Within PBE, AuMg (B2) at Mg richness 0.95 is found to have a WF spread of 323 meV and an average surface stress f of 1.04 N/m.